Computed values

the gas-phase ion-pair formation e⁻ + FeH2(CO) → FeH2⁻ + CO⁺ + e⁻
functional: ωB97M-V//ωB97X-D3(BJ)
remark: not checked against measurements; a ground state's spin is unsure
0 K thermochemical threshold energy: 13.49 eV

non-crystalline Ga-Zn oxide of metal composition Ga:Zn = 2:1, Zn atom (bonded to 4 O; 3.00 Å from the defect) at an O vacancy (charge +2; the missing O was bonded to 3 Ga; nearest metals Ga at 2.4 Å, Ga at 2.5 Å, Ga at 2.6 Å, Ga at 2.8 Å and Zn at 3.0 Å)
functional: r2SCAN meta-GGA
remark: such values missed their lab check; a learned potential made the glass; includes a lasting rearrangement of the glass
⁶⁷Zn C_Q: -18.5 MHz
η (EFG): 0.30

bare Si(100) p(2×2) surface with tilted dimers, Hf atom (in Cl2Hf; bonded to 2 Cl, and to 3 Si of the surface) of reacted HfCl4 (split into Cl2Hf (on Si) and 2 × Cl (on Si)), coverage = 0.85/nm2
functional: r²SCAN ΔSCF on r²SCAN+rVV10 geometries
remark: not checked against measurements; other products may be lower; less sure, as electrons probably drifted into a level that the hole pulls down; less sure for a transition metal in a compound
Hf 4f7/2 BE shift from Hf with 4 bonded Cl neighbors in HfCl4 vapor: -3.25 eV
final-state effect on the Hf 4f7/2 core-electron binding energy shift from Hf bonded to 4 Cl in gaseous HfCl4: -2.55 eV

AlN (aluminum nitride), point defect S_N, charge +1, atom: N with 4 Al at 1.91 to 1.93 Å, 4.9 Å from the defect
functional: r²SCAN ΔSCF
remark: such values missed their lab check
N 1s XPS chemical shift relative to the defect-free host: 0.60 eV
initial-state N 1s binding-energy shift with respect to the pristine crystal: 0.69 eV
final-state relaxation contribution to the N 1s BE shift from the perfect-lattice value: -0.09 eV

reaction Mo(N(CH3)2)2* → Mo(CH3NCH2)(N(CH3)2)* + H* on hexagonal MoSi2(10-11)
functional: non-spin-polarized r²SCAN+rVV10//rev-vdW-DF2
remark: the same calculation in rev-vdW-DF2 missed its lab check; these minima needn't be the lowest
forward Eb with the local minimum just ahead of the TS on the path as initial state: 0.488 eV
reverse barrier height measured from the first local minimum past the saddle point: 0.402 eV

gaseous ZnEt2(py)⁻, doublet, anion of: diethyl(pyridine)zinc
functional: ωB97X-D3(BJ)
Zn–C distance (center to ligand): 2.026 Å
d(Zn–N): 2.011 Å
angle between two Zn–C bonds: 135 degrees
angle C-Zn-N: 113 degrees

amorphous In-Ga-Zn-O (In:Ga:Zn = 2:1:1), O atom (neighbours Ga at 1.92 Å (which has 4 O), In at 2.11 Å (5 O), In at 2.17 Å (5 O), In at 2.27 Å (6 O)), pristine structure from quench run 5
functional: HSE06 ΔSCF on r²SCAN geometries
remark: not checked against measurements; a learned potential made the glass
O 1s core-level binding energy shift relative to the O average in the defect-free film: 0.58 eV

Gd-substituted wurtzite GaN (16.7% cation-site substitution), (0001) film, in-plane biaxial strain -3%, a single quasi-random Ga40Gd8N48 configuration
functional: r²SCAN+rVV10
remark: not checked against measurements
static dielectric tensor component ε11 = ε22 at constant strain (3 ∥ c): 10.44
c-axis static dielectric constant, strain-clamped: 11.93

O adatom on clean W(110), adsorbate loading of 0.88 per nm²
functional: vdW-DF2
remark: the same calculation in r2SCAN+rVV10 missed its lab check
binding energy to the surface (negative if bound): -6.87 eV
adsorption energy referenced to half a gas-phase O2 molecule: -4.17 eV

Ge (germanium), point defect V_Ge, at the measured lattice, charge -3, spin 1/2, about C1 symmetry, nucleus: Ge with 4 Ge at 2.46 to 2.54 Å, 5.57 Å from the atom with the most spin
functional: DD-PBE0 on HSE06 geometries
remark: probably depends on the cell's size; sensitive to the k-mesh
Voronoi spin population of the atom: 0.054 electrons

the aqueous half-reaction [VOF4(H2O)]⁻ + e⁻ ⇌ [VOF4]²⁻ + H2O
functional: ωB97M-V/C-PCM//B3LYP-D4 with no outer waters and a literature proton hydration energy
remark: the same calculation in ωB97M-V/SMD missed its lab check
E⁰ vs. standard hydrogen electrode: 0.70 V

F2 adsorption complex on fully NH-terminated TiN(111), the NH sitting in the following N layer positions, coverage 1.08 per nm², reacted: split into 2 × F (on Ti), 1 F-F bond opened
functional: vdW-DF2
remark: an idealized termination
shortest bond length between an F atom of the adsorbate and an Ti atom of the surface: 1.88 Å

the gas-phase dissociative ionization e⁻ + AsFBr2 → AsBr2⁺ + F + 2 e⁻
functional: B2GP-PLYP-D3(BJ)//ωB97X-D3(BJ)
remark: not checked against measurements
0 K thermochemical threshold energy: 12.72 eV

gaseous Mo(CO)5(PMe3), name: pentacarbonyl(trimethylphosphine)molybdenum
functional: r²SCAN-D4//ωB97X-D3(BJ)
remark: not checked against measurements; more diffuse functions might bind the anion more; the ion is at best metastable
VDE of the anion: 0.44 eV

amorphous In-Ga-Zn-O (In:Ga:Zn = 4:1:1), Ga atom (bonded to 5 O at 1.88 to 2.03 Å), pristine structure from quench run 4
functional: r2SCAN meta-GGA
remark: such values missed their lab check; a learned potential made the glass; the sign means little, as η is near 1
C_Q(⁷¹Ga): -18.5 MHz
η (EFG): 0.91

OH-terminated amorphous TiO2 (4.1 OH nm⁻²), reaction O-H* + Ru(tmm)(CO)3 → O-Ru(CO)3(tmm·H)* (Ru(tmm)(CO)3 = tricarbonyl(trimethylenemethane)ruthenium) at a full inhibitor layer of acetylacetone (enol) (bound by Hacac + OH* → C5H7O2* + H2O; 2.0 per nm²), less one molecule per cell,, 1.46 nm² supercell, gas pressure 10 Pa
functional: transition-state theory on ωB97M-V//r²SCAN+rVV10
remark: not checked against measurements; one patch of a glass that a learned potential made; the product can fall back, so it assumes a further step that takes 1 s; with estimated vibrations
lg(r_net / s⁻¹) per site, competing pathways excluded, T = 150 °C: -7.2
lg(r_net / s⁻¹) per site, competing pathways excluded, T = 250 °C: -8.5
lg(r_net / s⁻¹) per site, competing pathways excluded, T = 350 °C: -9.3

As_Si substitutional defect at the (112) symmetric [1-10]-tilt grain boundary in C11b WSi2, one Si atom replaced by solute per 0.82 nm² of GB, 2.8 Å from the boundary plane
functional: r2SCAN meta-GGA
remark: not checked against measurements
impurity segregation energy with respect to a substitutional lattice site in bulk WSi2 (negative if bound): -0.25 eV

Ru(0001)-p(2×2)-O (θ = 1/4, hcp sites), C atom (in C2H6N; bonded to 3 H and N; C-N 1.47 Å) of the adsorbed product of the step Ti(NMe2)4 → Ti(NMe2)3* + NMe2*, coverage = 0.99/nm2
functional: r²SCAN ΔSCF on r²SCAN+rVV10 geometries
remark: its lab check passed, but had no case like this; the product may have lower forms
carbon 1s electron binding energy below the Fermi level after calibration against a single experimental peak: 285.29 eV

Al3Sc (scandium trialuminide), close-packed ledge of type A, with a fourfold microfacet, on (111)-oriented surfaces, L12 structure, unreconstructed, one layer high, from the vicinal (223) surface with terraces 11.6 Å wide, lowest-energy edge termination in PBEsol at midway chemical potentials, whose least coordinated atom is Sc with 7 neighbours, with 0.33 more Sc atoms per period than the crystal and its terraces would have, for the Al atom with 7 neighbours within 3.46 Å
functional: DFT (PBEsol)
displacement u⊥ from the bulk lattice site (normal to the vicinal plane, positive outwards): 0.00 Å
average relative bond-length change Δd/d_bulk: -1.6 %

non-crystalline In-Zn oxide of metal composition In:Zn = 1:3, O atom (bonded to 1 In and 3 Zn; 3.11 Å from the defect) at an O vacancy holding one H (charge +1; as H on metal; the missing O was bonded to 1 In and 3 Zn; nearest metals Zn at 1.9 Å, Zn at 2.0 Å, In at 2.3 Å, Zn at 2.4 Å and Zn at 3.1 Å)
functional: HSE06 on r²SCAN geometries
remark: such values missed their lab check; a learned potential made the glass
¹⁷O QCC (C_Q): -2.09 MHz

Ge-doped polar orthorhombic ZrO2 (Pca2₁) with Ge on 6.25% of cation sites, film orientation (001), biaxial strain +1%, one Zr30Ge2O64 SQS, switching path: uniform, via Pbcm, oxygen through the cation planes
functional: r²SCAN+rVV10
remark: this method missed its lab check; real films switch at far lower fields
intrinsic Ec from the steepest slope of the path (forward): 18.1 MV/cm
Ec,int from the path's maximum slope, backward direction: 18.1 MV/cm

V-O bond breaking by HCl(aq) in V2O5 modeled as a VO(OH)2-OVO(OH)2 cluster, 1 M pre-complexed etchant, +3 explicit H2O, new metal-ligand bond forms first
functional: ωB97M-V/C-PCM//B3LYP-D4
remark: this method missed its lab check; the metal has fewer neighbors than in many solids, so may react far more easily than its film; the metal may hold too few waters; ωB97M-V's barriers on metals are below measured ones; forms with a further bridge, which can be much lower, were left out
Gibbs free energy barrier at 25 °C (largest rise from the reactants or any preceding minimum): 53.5 kJ mol⁻¹
log10(k_Eyring/s⁻¹) per bond at 25 °C with 1 mol/L pre-associated etchant: 3.4

gaseous AsClBr, name: bromochloroarsenic
functional: ωB97M-V//ωB97X-D3(BJ)
positive-ion energy change on relaxing from the neutral's geometry: -0.15 eV

aminated monoclinic HfO2(001) (3.8 bridging NH2/nm², 3.8 bridging OH/nm²) after adsorption of 1.9 HCl/nm², removal of one surface atom as H2O(g), 1.05 nm² surface cell
functional: HSE06//r²SCAN+rVV10
remark: not checked against measurements; a rebuilt layer, which a real surface needn't reach; an upper bound; the starting surface has a lower form
E_rem, lowest value among the sites found, any ligands sourced from the surface: 1.90 eV

sinoite (disilicon dinitride oxide), V_O-V_O complex, lowest formation energy configuration for each q
functional: HSE06 hybrid DFT
remark: not checked against measurements
lowest principal elastic dipole moment at charge +2 and EF = Ev (positive sign: defect expands the lattice): -22.5 eV
second-largest principal value of the elastic dipole tensor Pij at q = +2 with the Fermi level at the valence band edge (positive sign for expansion): -1.8 eV
largest principal value of the elastic dipole tensor in charge state +2 with the Fermi level at the VBM (positive for lattice expansion): 2.3 eV

MgO (magnesium oxide), point defect Sb_Mg
functional: DD-RSH-CAM
shortest Sb–O separation, defect charge +3: 1.97 Å
distance of the Sb atom from the lattice site, charge +3: 0.00 Å
shortest Sb–O separation, defect charge +1: 2.21 Å
distance of the Sb atom from the lattice site, charge +1: 0.00 Å
shortest Sb–O separation, defect charge -1: 2.17 Å
distance of the Sb atom from the lattice site, charge -1: 0.49 Å

isolated system of one neutral vanadium atom and one neutral technetium atom, lowest-energy spin-unrestricted solution found
functional: scalar-relativistic Hartree-Fock
remark: unlike r2SCAN's
number of excess majority-spin electrons at a distance of 0.45 Å: 2
number of excess majority-spin electrons at a distance of 0.5 Å: 2

wurtzite CoO(0001) with 5.7 bridging OH per nm² (a model of cobalt's native oxide), MoOF4 adsorbed, 1.40 nm² cell, gas at 10 Pa
functional: transition-state theory on optB88-vdW//r²SCAN+rVV10
remark: not checked against measurements; includes a rearrangement of the surface; this method nearly closes the oxide's gap
log10 θ_mol,eq (fractional, non-reactive) at 250 °C: 0.0

V_O near the interfaces of a HfO2/SiO2 bilayer on Si(110), in the a-HfO2 film, 0.9 Å past its first interface with SiO2 (interface 2 of the stack), site's bonded neighbours: 3 Hf
functional: HSE06 hybrid DFT
remark: one site in one model
net spin polarization N↑ − N↓ in charge state +2: 0.00 μ_B
shortest Hf···Hf separation across the vacancy, charge state +2: 3.66 Å

oxygen vacancy near the Al2O3/GaN(0001) interface, 1.7 Å deep in a-Al2O3 on N-face GaN (000-1), interface 2, 3 Al neighbours, Fermi level at the GaN valence-band maximum, chemical potential from the O2 molecule
functional: HISS
remark: one site in one model; not checked against measurements
E^f (q = +1): 4.17 eV

a-Si4O5N2, one Cl2 molecule, most stable site in a single supercell, center 2.42 Å from the nearest unperturbed host atom, shortest guest–host distance d(Cl–O) = 2.84 Å
functional: r²SCAN on r²SCAN+rVV10 geometries
remark: not checked against measurements; a learned potential made the glass; for the intact gas, which may also react with the glass
incorporation energy E_inc (free-gas reference, negative means bound): 0.35 eV

NbRh in No. 51
functional: DFT (PBEsol)
remark: the lattice has imaginary phonons at 295 K in one or more functionals
lattice constant a: 13.5926 Å
b: 2.8245 Å
c-axis lattice parameter: 4.7955 Å